DFT results

the (110) BaIr2In5 surface [Immm, orthorhombic] was studied in DFT (r2SCAN), where its work function equals 3.21 eV.